Crystal	Space group	Case	Theory	Result
tetragonal Zr₂Pt₂GaSb	#122	121Sb Mössbauer spectrum	r2SCAN meta-GGA	δ(Sb) relative to InSb 2.18 mm/s; e²qQ for Sb -0.70 mm/s; Vzz at the Sb nucleus 1.61 ×10²¹ V/m²; Sb-site field-gradient asymmetry parameter 0.00
orthorhombic ScCo	#63	-	r2SCAN meta-GGA	average Co spin magnetic moment within the atomic sphere 1.33 μB
Mg3Rh2Zn4	C2/m	-	r2SCAN meta-GGA	elastic tensor component C11 173 GPa; elastic tensor component C12 85.7 GPa; elastic tensor component C13 61.8 GPa; elastic tensor component C22 119 GPa; elastic tensor component C23 97.6 GPa; elastic tensor component C33 143 GPa
hexagonal Zr₄Ta₃	#191	-	r2SCAN meta-GGA	ρλ product along the least favorable axis 12.9 ×10⁻¹⁶ Ω m²
triclinic CsZrPS₅	#2	-	r²SCAN+rVV10	K/μ 1.80; compressional wave velocity 2.71 km s⁻¹; S-wave velocity VS 1.53 km s⁻¹; average sound velocity 1.71 km s⁻¹; characteristic Debye temperature Θ 168 K; minimal lattice thermal conductivity (k_min) 0.35 W/m·K
triclinic Co₄Ga	#2	-	r2SCAN meta-GGA	volume 11 Å^3/atom
monoclinic Ca₈In₂Ge	#12	-	r2SCAN meta-GGA	occupation n_4p per Ge atom 4.3; centroid of the occupied Ge 4p PDOS (EF = 0) -1.95 eV
orthorhombic SnO	#31	-	r²SCAN+rVV10	hole eff. mass (b direction) 0.46 m₀; m*h,∥c 0.69 m₀; hole effective mass along the a axis 7.9 m₀